Simulation summary

crystal, system, functional, remark, N-Cu separation at the saddle point (bond formed in the reaction) [angstrom], H-Cl separation at the saddle point (bond formed in the reaction) [angstrom], H-N separation at the saddle point (bond broken in the reaction) [angstrom], "r‡(Cl-Cu), shorter of two cleaved bonds [angstrom]", "Cl-Cu interatomic distance at the saddle point, longer of two bonds the reaction breaks [angstrom]", ν_imag of the transition state (lower bound) [cm⁻¹]
CuCl2(001), "ligand transfer Cl* + H(Me2amd) → Me2amd* + HCl (Me2amd = N,N'-dimethylacetamidinate), which hands Me2amd to a top Cu atom (originally bonded to 4 Cl), 1.67 nm² cell", r2SCAN+rVV10, a lower magnetic state may exist; its electronic state is in doubt; the saddle may be that of another motion, 1.96, 1.29, 2.56, 3.29, 3.33, 186